Formula; Symmetry; Case; Theory; Remark; Result
monoclinic ZrO₂; P2₁/c, #14; Naᵢ diffusion, path: the lowest for long-range travel within one plane, charge +1; DFT-PBEsol; "a rival form or path lies close; not checked against measurements"; "activation volume for migration (positive when the barrier increases with pressure) 5.5 Å^3; dE_m/dε for in-plane biaxial strain, (001) plane (ε > 0 in tension) -148 meV/%; slope of the hopping barrier versus tensile strain for uniaxial loading along [100] -24 meV/%"
sapphire (Al₂O₃); -; Siᵢ diffusion, path: the lowest for long-range travel, charge +4; hybrid DFT (HSE06); "depends on the cell's size; a rival form or path lies close; not checked against measurements"; "activation volume for migration (positive when the barrier increases with pressure) 6.0 Å^3; dE_m/dε for in-plane biaxial strain, (001) plane (ε > 0 in tension) -61 meV/%; (∂E_m/∂ε)_min over orientations, uniaxial stress along [100], tension positive -88 meV/%; highest change in migration barrier per unit tensile strain over all orientations, uniaxial stress along [100] 23 meV/%"